hydroxylated (101) face of α-cristobalite SiO2 with 4.9 OH nm⁻² present as single silanols, loss peak (mostly the bend of CH bonded to two C and Hf) in the infrared difference spectrum (after less before, reacting groups only, field normal to the surface, 20 cm-1 line width) of the step O-Hf(C5H5)(NMe2)(OH)* + H2O → O-Hf(C5H5)(OH)2* + HNMe2 (earlier: HfCp(NMe2)3 binds at O-H and loses NMe2 as HNMe2, then H2O replaces the grafted group's NMe2 with OH, releasing HNMe2), 1.6 nm² supercell; r2SCAN+rVV10 (remark: not checked against measurements; the product may have lower forms); infrared intensity lost (per cell, as that of one line of the same height) 4.2 km/mol